Calculated properties

DFT-HSE06 gives a Ga-on-Si substitution in Cu2MgSiS4 [I-42m] (sublattice concentration 1/4) a calculated width of the largest electronic gap close to EF of 2.861 eV and a calculated energy separation between the highest filled and lowest empty states of 0.000 eV. As measured, undoped Cu2MgSiS4 (orthorhombic, Pmn21) has a band gap of 3.2 eV.